We ran r2SCAN+SOC on an In₃Se₄(110) slab (C2/m, no. 12) (7.6 Å film) and found that its work function is 4.40 eV. We ran GGA-PBEsol on a neutral O interstitial in ZnBi2MnO6 (R3) (30-atom cell) and found that its net spin moment of the cell is 9 μB and its largest spin moment on one atom is 2.452 μB. When an ordered Mg₀.₅Hg₀.₅S(11-20) slab (R-3m, no. 166) (3.9 Å film) is calculated with HSE06, the mean distance to the nearest neighbour is 2.363 Å, the distance between the film's outermost nuclei is 2.423 Å and the shortest distance between two atoms is 2.335 Å. We ran GGA-PBEsol on Zr_V (next to 3 Ge and 7 Si) in V₂Mo₂Ge₃Si₅ (Amm2, no. 38) (1 in 6) and found that its substitution energy is 0.35 eV. When a CrRh₃(111) slab (Pm-3m, no. 221) (6.5 Å film) is calculated with r²SCAN, the mean distance to the nearest neighbour is 2.627 Å, the distance between the film's outermost nuclei is 4.311 Å and the shortest distance between two atoms is 2.615 Å. We ran r²SCAN on Ti₄CP₂N (P-3m1, no. 164) and found that its volume is 12.4 Å³ per atom. When the (110) surface of MgHgTe2 (I-42d) (11.4 Å film) is calculated with HISS (remark: doubtful: it includes the strain energy of another functional's geometry), the surface energy is 0.26 J/m². When the (010) surface of Cs2AgCl7 (I4/mmm) (3.8 Å film) is calculated with PBEsol+D3(BJ) (remark: doubtful: the gap is so narrow that the bands may be crossed or inverted), the calculated smallest direct gap is 0.126 eV. We ran r²SCAN on the (010) surface of SrO3 (Aea2) (12.9 Å film) and found that its surface energy is 0.58 J/m². When ZrSn₂Te₂Se₄ (Cm, no. 8) is calculated with GGA-PBEsol, the density of states within about 0.4 eV of the Fermi level is 0.329 states/eV per atom. When Al_Ga (site 3 of 7) in InGa₇Te₃Se₅ (P3m1, no. 156) (1 in 21) is calculated with r2SCAN+D3(BJ), the lattice constant a is 3.910 Å, the lattice constant c is 33.11 Å, the mean distance from the doped site to its 4 nearest neighbours is 2.573 Å and the change in volume per atom is 0.070 %. We ran MACE-MPA-0 (machine-learned potential) on BaPbHfNbO₆ (F-43m, no. 216) (remark: doubtful: the cell and its end members may not have kept one structure) and found that its energy of mixing from Ba2HfNbO6 and Pb2HfNbO6 in the Fm-3m structure is 0.350 meV/atom.